DFT results

r²SCAN+rVV10//rev-vdW-DF2 run on reaction Co(acac)3(g) + SiH4(g) → CoSi(s) + 9/4 CH3CHCHC(CH3)O(g) + 15/4 CO(g) + 7/2 H2(g), acac: acetylacetonate (remark: this method missed its lab check, putting depositions too far uphill) finished: reaction energy (electronic) = 6.31 eV, ΔG_rxn (200 °C, each gas at 1 bar) = 0.00 eV, ΔG_rxn (300 °C, each gas at 1 bar) = -1.15 eV, ΔG_rxn (400 °C, each gas at 1 bar) = -2.30 eV
optB88-vdW//rev-vdW-DF2 run on reaction 2 Ru(dmbd)(CO)3(g) + Si3H8(g) → Ru2Si3(s) + 6 C2H2(g) + 6 CO(g) + 8 H2(g), dmbd: 2,3-dimethylbutadiene (remark: this method missed its lab check, putting depositions too far uphill) finished: reaction energy (electronic) = 17.33 eV, ΔG_rxn (200 °C, each gas at 1 bar) = 4.42 eV, ΔG_rxn (300 °C, each gas at 1 bar) = 2.12 eV, ΔG_rxn (400 °C, each gas at 1 bar) = -0.19 eV
r²SCAN+rVV10//rev-vdW-DF2 run on reaction Mo((CH3)3CN)2Cl2(g) + 2/3 NH3(g) → Mo(s) + 2 CH3C(CH2)CH3(g) + H2(g) + 4/3 N2(g) + 2 HCl(g) (remark: this method missed its lab check, putting depositions too far uphill) finished: reaction energy (electronic) = 3.84 eV, ΔG_rxn (200 °C, each gas at 1 bar) = 0.00 eV, ΔG_rxn (300 °C, each gas at 1 bar) = -0.67 eV, ΔG_rxn (400 °C, each gas at 1 bar) = -1.34 eV
r²SCAN+rVV10//rev-vdW-DF2 run on reaction Ta((CH3)3CN)(N(CH3)2)3(g) + 6 Al(C2H5)3(g) → Al3Ta(s) + 3 Al(N(CH3)2)(C2H5)2(g) + (CH3)3CNH2(g) + 12 C2H4(g) + 5 H2(g) (remark: this method missed its lab check, putting depositions too far uphill) finished: reaction energy (electronic) = 9.83 eV, ΔG_rxn (200 °C, each gas at 1 bar) = -0.14 eV, ΔG_rxn (300 °C, each gas at 1 bar) = -1.92 eV, ΔG_rxn (400 °C, each gas at 1 bar) = -3.68 eV
r²SCAN+rVV10//rev-vdW-DF2 run on reaction RhH(CO)4(g) → Rh(s) + 4 CO(g) + 1/2 H2(g) (remark: this method missed its lab check, putting depositions too far uphill) finished: reaction energy (electronic) = 2.45 eV, ΔG_rxn (200 °C, each gas at 1 bar) = 0.05 eV, ΔG_rxn (300 °C, each gas at 1 bar) = -0.40 eV, ΔG_rxn (400 °C, each gas at 1 bar) = -0.85 eV
optB88-vdW//rev-vdW-DF2 run on process that consumes MoO2Br2(g) and 3 SiH4(g) to deposit MoSi2(s) and evolve SiBr2(g), 4 H2(g) and 2 H2O(g) (remark: this method missed its lab check, putting depositions too far uphill) finished: reaction energy (electronic) = -0.67 eV, ΔG_rxn (200 °C, each gas at 1 bar) = -2.12 eV, ΔG_rxn (300 °C, each gas at 1 bar) = -2.45 eV, ΔG_rxn (400 °C, each gas at 1 bar) = -2.80 eV
optB88-vdW//rev-vdW-DF2 run on gas-to-solid reaction forming one NbSi2(s) from NbCl5(g) and 13/8 Si2H6(g), with 5/4 SiCl4(g) and 39/8 H2(g) as by-products (remark: this method missed its lab check, putting depositions too far uphill) finished: reaction energy (electronic) = -2.03 eV, ΔG_rxn (200 °C, each gas at 1 bar) = -3.69 eV, ΔG_rxn (300 °C, each gas at 1 bar) = -4.00 eV, ΔG_rxn (400 °C, each gas at 1 bar) = -4.31 eV
optB88-vdW//rev-vdW-DF2 run on reaction TiBr4(g) + 7/2 [AlI3]2(g) + 13/2 H2(g) → Al3Ti(s) + 4 AlBrI2(g) + 13 HI(g) (remark: this method missed its lab check, putting depositions too far uphill) finished: reaction energy (electronic) = 15.64 eV, ΔG_rxn (200 °C, each gas at 1 bar) = 10.54 eV, ΔG_rxn (300 °C, each gas at 1 bar) = 9.59 eV, ΔG_rxn (400 °C, each gas at 1 bar) = 8.67 eV
optB88-vdW//rev-vdW-DF2 run on reaction 4/3 RhAl(s) + Rh(CH2CHCH2)(CO)2(g) → 2/3 Al2O3(s) + 7/3 Rh(s) + 15/4 C(s) + 5/4 CH4(g) (remark: this method missed its lab check, putting depositions too far uphill) finished: reaction energy (electronic) = -7.31 eV, ΔG_rxn (200 °C, each gas at 1 bar) = -6.71 eV, ΔG_rxn (300 °C, each gas at 1 bar) = -6.59 eV, ΔG_rxn (400 °C, each gas at 1 bar) = -6.46 eV
r²SCAN+rVV10//rev-vdW-DF2 run on reaction RuOF4(g) + 2 HCHO(g) → Ru(s) + CO2(g) + CO(g) + 4 HF(g) (remark: this method missed its lab check, putting depositions too far uphill) finished: reaction energy (electronic) = -4.70 eV, ΔG_rxn (200 °C, each gas at 1 bar) = -6.57 eV, ΔG_rxn (300 °C, each gas at 1 bar) = -6.96 eV, ΔG_rxn (400 °C, each gas at 1 bar) = -7.34 eV
rev-vdW-DF2 run on reaction Co(iPr-amd)2(g) + 2 SiH4(g) → CoSi2(s) + 2 CH3CCH(g) + 4 CH3CN(g) + C2H4(g) + 9 H2(g), iPr-amd: N,N'-diisopropylacetamidinate (remark: this method missed its lab check, putting depositions too far uphill) finished: reaction energy (electronic) = 8.59 eV, ΔG_rxn (200 °C, each gas at 1 bar) = -2.19 eV, ΔG_rxn (300 °C, each gas at 1 bar) = -4.06 eV, ΔG_rxn (400 °C, each gas at 1 bar) = -5.94 eV
optB88-vdW//rev-vdW-DF2 run on reaction Ir(EtCp)(cod)(g) + 15 (CH3)2NNH2(g) → Ir(s) + 15 CH3NCH2(g) + 15 HCN(g) + 51/2 H2(g), cod: 1,5-cyclooctadiene (remark: this method missed its lab check, putting depositions too far uphill) finished: reaction energy (electronic) = 26.15 eV, ΔG_rxn (200 °C, each gas at 1 bar) = -8.98 eV, ΔG_rxn (300 °C, each gas at 1 bar) = -14.75 eV, ΔG_rxn (400 °C, each gas at 1 bar) = -20.60 eV
rev-vdW-DF2 run on the reaction 16/3 CuAl2(s) + [CuCl]4(g) → 4/3 AlCl3(s) + 28/3 CuAl(s) (remark: this method missed its lab check, putting depositions too far uphill) finished: reaction energy (electronic) = -7.70 eV, ΔG_rxn (200 °C, each gas at 1 bar) = -6.22 eV, ΔG_rxn (300 °C, each gas at 1 bar) = -5.92 eV, ΔG_rxn (400 °C, each gas at 1 bar) = -5.62 eV
r²SCAN+rVV10//rev-vdW-DF2 run on the reaction Ni(CH2CHCH2)2(g) + 2 SiH3N(CH3)2(g) → NiSi2(s) + 2 CH3CHCH2(g) + 2 CH3NCH2(g) + 3 H2(g) (remark: this method missed its lab check, putting depositions too far uphill) finished: reaction energy (electronic) = 0.11 eV, ΔG_rxn (200 °C, each gas at 1 bar) = -2.70 eV, ΔG_rxn (300 °C, each gas at 1 bar) = -3.22 eV, ΔG_rxn (400 °C, each gas at 1 bar) = -3.75 eV
rev-vdW-DF2 run on reaction Rh(CH2CHCH2)3(g) + AlI3(g) + 3/2 H2(g) → RhAl(s) + 3 CH3CHCH2(g) + 3/2 I2(g) (remark: this method missed its lab check, putting depositions too far uphill) finished: reaction energy (electronic) = -1.34 eV, ΔG_rxn (200 °C, each gas at 1 bar) = -2.17 eV, ΔG_rxn (300 °C, each gas at 1 bar) = -2.38 eV, ΔG_rxn (400 °C, each gas at 1 bar) = -2.59 eV
r²SCAN+rVV10//rev-vdW-DF2 run on reaction Sc(Me-amd)Cp2(g) + 3 Al(CH3CH(CH2)CH3)3(g) → Al3Sc(s) + 2 CpH(g) + 3 CH3CH(CH3)CH3(g) + 6 CH3C(CH2)CH3(g) + CH3CHNCH3(g) + HCN(g) + H2(g), Me-amd: N,N'-dimethylacetamidinate (remark: this method missed its lab check, putting depositions too far uphill) finished: reaction energy (electronic) = 7.12 eV, ΔG_rxn (200 °C, each gas at 1 bar) = -0.82 eV, ΔG_rxn (300 °C, each gas at 1 bar) = -2.32 eV, ΔG_rxn (400 °C, each gas at 1 bar) = -3.80 eV
r²SCAN+rVV10//rev-vdW-DF2 run on reaction 9 Mo(s) + Al(CH3)3(g) → Mo3Al(s) + 3 Mo2C(s) + 9/2 H2(g) (remark: this method missed its lab check, putting depositions too far uphill) finished: reaction energy (electronic) = -1.05 eV, ΔG_rxn (200 °C, each gas at 1 bar) = -3.31 eV, ΔG_rxn (300 °C, each gas at 1 bar) = -3.60 eV, ΔG_rxn (400 °C, each gas at 1 bar) = -3.91 eV
optB88-vdW//rev-vdW-DF2 run on reaction 7/3 AlH3(N(CH3)3)(g) + 1/3 [CuI]3(g) → CuAl2(s) + 1/3 AlI3(g) + 7/3 N(CH3)3(g) + 7/2 H2(g) (remark: this method missed its lab check, putting depositions too far uphill) finished: reaction energy (electronic) = -0.80 eV, ΔG_rxn (200 °C, each gas at 1 bar) = -2.86 eV, ΔG_rxn (300 °C, each gas at 1 bar) = -3.26 eV, ΔG_rxn (400 °C, each gas at 1 bar) = -3.66 eV
r²SCAN+rVV10//rev-vdW-DF2 run on the reaction 3 MoI4(g) + 1/2 Si2Cl6(g) + 3/2 H2(g) → Mo3Si(s) + 6 I2(g) + 3 HCl(g) (remark: this method missed its lab check, putting depositions too far uphill) finished: reaction energy (electronic) = 5.55 eV, ΔG_rxn (200 °C, each gas at 1 bar) = 3.36 eV, ΔG_rxn (300 °C, each gas at 1 bar) = 2.93 eV, ΔG_rxn (400 °C, each gas at 1 bar) = 2.51 eV
RPBE//rev-vdW-DF2 run on reaction Ta(CH3)3Cl2(g) + 25/2 SiH2Cl2(g) → TaSi2(s) + 15/2 SiHCl3(g) + 3 SiH3CH3(g) + 2 H2(g) + 9/2 HCl(g) (remark: this method missed its lab check, putting depositions too far uphill) finished: reaction energy (electronic) = 0.30 eV, ΔG_rxn (200 °C, each gas at 1 bar) = -1.20 eV, ΔG_rxn (300 °C, each gas at 1 bar) = -1.48 eV, ΔG_rxn (400 °C, each gas at 1 bar) = -1.77 eV